{"formula": "Y3Mg3CuZn2", "sg": "P-62m", "xc": "r²SCAN", "mean Bader effective charge QB of Y [e]": 1.49, "mean Bader effective charge QB of Mg [e]": 1.22, "mean Bader effective charge QB of Cu [e]": -3.14, "mean Bader effective charge QB of Zn [e]": -2.49}
{"formula": "AgPdO2", "sg": "Pmmm, #47", "xc": "r²SCAN", "mean Bader effective charge QB of Ag [e]": 0.86, "mean Bader effective charge QB of Pd [e]": 0.95, "mean Bader effective charge QB of O [e]": -0.90}
{"formula": "K4Ru2OBr10", "sg": "I4/mmm, #139", "xc": "r²SCAN+rVV10", "mean Bader effective charge QB of K [e]": 0.86, "mean Bader effective charge QB of Ru [e]": 1.24, "mean Bader effective charge QB of O [e]": -0.75, "mean Bader effective charge QB of Br [e]": -0.52}
{"formula": "PaWO4", "sg": "I-4m2, #119", "xc": "r²SCAN+U", "mean Bader effective charge QB of Pa [e]": 2.95, "mean Bader effective charge QB of W [e]": 2.08, "mean Bader effective charge QB of O [e]": -1.26}
{"formula": "SrLa3Au2", "sg": "Pmc21", "xc": "r²SCAN", "mean Bader effective charge QB of Sr [e]": 1.22, "mean Bader effective charge QB of La [e]": 1.09, "mean Bader effective charge QB of Au [e]": -2.25}
{"formula": "La2InGa2", "sg": "Cmmm, #65", "xc": "r²SCAN", "mean Bader effective charge QB of La [e]": 1.30, "mean Bader effective charge QB of In [e]": -0.88, "mean Bader effective charge QB of Ga [e]": -0.86}
{"formula": "HfCo6Zn6", "sg": "Immm, #71", "xc": "r²SCAN", "mean Bader effective charge QB of Hf [e]": 1.67, "mean Bader effective charge QB of Co [e]": -0.25, "mean Bader effective charge QB of Zn [e]": -0.03}
{"formula": "Nb5GaGe2", "sg": "I4/mcm", "xc": "r²SCAN", "mean Bader effective charge QB of Nb [e]": 0.69, "mean Bader effective charge QB of Ga [e]": -0.92, "mean Bader effective charge QB of Ge [e]": -1.25}
{"formula": "Ti2MoGe", "sg": "P4/mmm, #123", "xc": "r²SCAN", "mean Bader effective charge QB of Ti [e]": 1.13, "mean Bader effective charge QB of Mo [e]": -0.89, "mean Bader effective charge QB of Ge [e]": -1.38}
{"formula": "UHCl2", "sg": "P63/mmc, #194", "xc": "r²SCAN+rVV10", "mean Bader effective charge QB of U [e]": 2.00, "mean Bader effective charge QB of H [e]": -0.59, "mean Bader effective charge QB of Cl [e]": -0.70}
{"formula": "MgPd4Sn", "sg": "C2/m, #12", "xc": "r²SCAN", "mean Bader effective charge QB of Mg [e]": 1.61, "mean Bader effective charge QB of Pd [e]": -0.55, "mean Bader effective charge QB of Sn [e]": 0.60}
{"formula": "V2CoAl", "sg": "I4/mmm, #139", "xc": "r²SCAN", "mean Bader effective charge QB of V [e]": 0.31, "mean Bader effective charge QB of Co [e]": -1.65, "mean Bader effective charge QB of Al [e]": 1.03}